Simulation summary

* ordered TlGaSe1.5Te0.5 (P3m1, no. 156): LDA (remark: doubtful: it includes the strain energy of another functional's geometry) ΔEf -0.26 eV/atom
* W2Ge3C5 (I-4m2, no. 119): LDA ΔEf 0.60 eV/atom